Computed values

amorphous HfO2 film surface with an areal OH density of 6.7/nm², H2O adsorbed on a full inhibitor layer of methanesulfonic acid (bound by MeSO3H + OH* → CH3SO3* + H2O; 4.2 per nm²), simulation cell cross-section 1.19 nm² / r²SCAN+rVV10 (remark: one patch of a glass that a learned potential made) / shortest distance from the molecule's O to the surface's Hf: 2.28 Å / shortest distance from the molecule's H to the surface's O: 1.87 Å / net Bader charge of the adsorbed molecule: 0.01 e